Simulation summary

r2SCAN, of the electrons alone, at long wavelengths predicts that KHCO3 (P1) has a refractive index of 1.465 and a birefringence of 0.184.
DFT (r2SCAN) predicts that Tl2SiF6 (F-43m) has a density of 5.39 g/cm³ and a cohesive energy of 4.38 eV/atom. When Tl2SiF6 (Fm-3m) is measured, the density is 5.72 g/cm³.
r2SCAN+rVV10 predicts that wurtz-stannite AgCd2GaSe4 has a density-of-states mass of the electrons of 0.10 mₑ, an electron mass in the lightest direction of 0.10 mₑ, an electron mass in the heaviest direction of 0.11 mₑ, an electrons' distance to the next band at their edge of 1.43 eV, a density-of-states mass of the holes of 1.10 mₑ and a hole mass in the lightest direction of 0.40 mₑ.
DFT (PBEsol) gives BaRhSn2Sb (I4mm) (wavelength: 633, thickness: 10) a mean absorption of a small sphere in water from 700 to 1350 nm of 5.7 μm² per μm³ and a mean ε2 of the transitions between bands from 800 to 2500 nm of 33.7.
r2SCAN+rVV10 predicts that K2TlAsS3 (Cm) has a density of 3.98 g/cm³, an energy above competing phases of 23 meV/atom and a cohesive energy of 3.22 eV/atom.
r2SCAN+D4 with independent particles and r2SCAN+D4's gap predicts that ZnZrN2 (R-3m) has an electronic permittivity by independent particles of 8.71 and a spread of the onset of absorption between polarisations of 0.25 eV.
hybrid DFT (HSE06) gives SnAs2O6 (P-31m) a net magnetic moment of 0.00 μB/atom.
DFT (r2SCAN) gives Li2PdN (P6/mmm) a formation energy of -0.24 eV/atom.
DFT (r2SCAN) gives Rb2CdIn4As (P4mm) a volume of 31.0 Å³/atom.
hybrid DFT (HSE06) gives GeSiCl4 (Amm2) a calculated band gap of 2.84 eV.
r2SCAN, from the optical spectrum predicts that Ti5Se4 (I4/m) has a plasma energy of the free electrons of 2.39 eV.
r2SCAN+rVV10 gives CoTeSeBr2 (Pm) (wavelength: 1064, thickness: 10) a yellowness b* of 14, a chroma C* of 15, a share of sunlight that a flat surface absorbs of 59 %, a transmittance of daylight through a film 10 nm thick of 51 %, a width of the hyperbolic range of photon energy of 1.21 eV and a contrast of the reflectance between polarisations at 1064 nm of 56 points.
DFT (r2SCAN) gives Tl2SrO2 (R-3m) a density of 8.25 g/cm³.
DFT (r2SCAN) predicts that NaPtB (P-6m2) has a calculated band gap of 0.00 eV.
hybrid DFT (HSE06) predicts that ZrPO3N (Ima2) has a calculated least direct gap of 5.31 eV.
r2SCAN+rVV10 predicts that AlVO4 (Pc) (treated as non-magnetic) has a volume of 9.5 Å³/atom.